- (10-10) AlNi surface in R-3m, #166, 8.7 Å thick film: EAM (force field) surface energy 1.69 J/m2
- SnSi2CGe2 in Imm2, #44: PET-OMAD-S (machine-learned potential) volume 19.0 Å³/atom
- Mg3ZnSSeTe2 in Pm: DFT-PBEsol hole mass (harmonic mean over directions) 0.613 m_e, energy of mixing from Mg4SSeTe2 and Zn4SSeTe2 in the Pm structure 31.95 meV/atom
- ScInGaN3 in P3m1: PET-OMat-S+D3(BJ) (machine-learned potential) volume 11.2 Å³/atom
- MoW2S3Se3, sheet: DFT (r2SCAN) (remark: doubtful: it includes the strain energy of another functional's geometry) formation energy -0.76 eV/atom
- CdZnSSe in P3m1, Al substituting for Zn (site 3 of 3), 1 in 9: DFT-PBE (remark: doubtful: it includes the strain energy of another functional's geometry) substitution energy 0.46 eV
- AlCuCo2 in C2/c, #15: MACE-MPA-0 (machine-learned potential) volume 11.6 Å³/atom
- (11-20) NbCuO3 surface in R-3c, #167, 7.7 Å thick film: AM05 (remark: doubtful: it includes the strain energy of another functional's geometry) surface energy 1.00 J/m2